DFT results

Calculations on crystalline Hf3Ta on amorphous ZrO2 with 7 O/nm² between them with r²SCAN with HSE06 band edges (remark: a learned potential made the glass; doubtful) yield a p-type SBH of 4.27 eV. With r²SCAN with HSE06 band edges, we obtain for crystalline HfTi deposited on a-Al₂O₃, interfacial oxygen 7 nm⁻² (remark: a learned potential made the glass; doubtful) a p-type SBH of 4.94 eV.